First-principles data

SrBi2Ti2Nb2O12 (P-4m2) by DFT (r2SCAN) → minimum ħω_p over polarizations 3.51 eV, second-largest principal plasma energy ħω_p as a fraction of the largest 1, solar absorptance α_s (flat surface) 63 %, light transmittance τ_v of a layer of thickness 10 nm under daylight illumination 90 %, −ε_1/ε_2 at 633 nm 0.00, R(633 nm) 6 %
Bi2TiO5 (#62) by DFT (r2SCAN) → volumetric mass density 7.44 g/cm3, E_hull (compound itself excluded from the hull) 20 meV per atom, cohesive energy 4.99 eV atom⁻¹
CuNb2BSe2 (#156), spin-orbit: if heavy by anisotropic Eliashberg theory in r²SCAN → T_c (anisotropic Eliashberg, r2SCAN, any SOC correction included) 0.0 K
Li2HgSiSe4 (#121) by hybrid DFT (HSE06) → calculated direct gap E_g^dir 2.30 eV
InSb3O6 (#14) by r²SCAN+rVV10 → rigidity modulus 35 GPa, tensile modulus 83 GPa
BeZnP4 (P212121) by r²SCANh → calculated energy band gap 1.87 eV
Ba2PbHgO6 (C2/m) by DFT (r2SCAN) → volume per atom 15.6 Å³/atom
Li4RhH5 (#87) by DFT (r2SCAN) → rigidity modulus 39 GPa, tensile modulus 92 GPa
LaCuOS (#129), bands: hse06, direction: fastest, kelvin: 300, field: 100, length: 50 by ensemble Monte Carlo (on r²SCAN's valleys corrected by HSE06) → average electron transit velocity for the first 50 nm traveled in a 100 kV/cm field 0.55 10⁷ cm/s, μ_e along the field (Monte Carlo) 70 cm2/V·s
C22H3 (P-1) by hybrid DFT (HSE06) → calculated energy band gap 0.33 eV
BeMoN2(10-10) surface (#186) by r²SCAN+rVV10 → surface formation energy 2.71 J/m^2
GdAlNb2O6 (#12) by HSE06, on the structure from r²SCAN → HSE06 electronic dielectric constant 6.35
ScTaO4 (#119) by DFT (r2SCAN) → bulk modulus B_0 182 GPa
Bi3Mg2Sb3O14 (#1) by hybrid DFT (HSE06) → calculated direct gap E_g^dir 4.11 eV
c-Zr3N4 (I-43d), (321) surface by DFT (r2SCAN) → surface formation energy 1.98 J/m^2
Mn3CoNi2(10-12) surface (#164) by DFT (r2SCAN) → surface formation energy 2.39 J/m^2
ordered Sr0.5Ca0.5Os3PtSb12 (#148) by hybrid DFT (HSE06) → calculated energy band gap 0.49 eV
Cd4InGaAs2S4 (Cm) by hybrid DFT (HSE06) → calculated energy band gap 1.18 eV
LiAuSe (#129) by r²SCAN with spin-orbit coupling → signed inversion gap at the r2SCAN level (positive if normal, negative if inverted) -0.08 eV
LuV(BO3)2 (#148), temperature: 300, grain: 50 by Boltzmann equation in PET-OMat, on a structure that the potential relaxed and DFT didn't (remark: without scattering by spins) → mean phonon thermal conductivity κ_ph at 300 K from the Peierls-Boltzmann equation with a learned interatomic potential 8.61 W m⁻¹ K⁻¹, MLIP-BTE lattice thermal conductivity κ_L in the best-conducting direction at 300 K 8.78 W m⁻¹ K⁻¹, MLIP-BTE phonon thermal conductivity at 300 K, minimised over all directions 8.26 W m⁻¹ K⁻¹, anisotropy factor κ_lat(max)/κ_lat(min) at T = 300 K from the BTE with MLIP force constants 1.06, isotropic average of κ_l at 300 K in the absence of isotopic disorder (MLFF-based Boltzmann transport calculation) 8.69 W m⁻¹ K⁻¹, phonon thermal conductivity along a at 300 K from the BTE with MLIP force constants 8.78 W m⁻¹ K⁻¹
Li2In2AlGe2As (#44) by hybrid DFT (HSE06) → calculated direct gap E_g^dir 0.66 eV
CuVO3 (#161) by r²SCAN+U → volume per atom 9.8 Å³/atom
LiAlSi7As2 (#186) by DFT (r2SCAN) → volumetric mass density 2.75 g/cm3, E_hull (compound itself excluded from the hull) 51 meV per atom, cohesive energy 4.15 eV atom⁻¹
LiAl3GeSb2 (#44), start: r²SCAN by GW (G₀W₀@r²SCAN) → calculated energy band gap 1.33 eV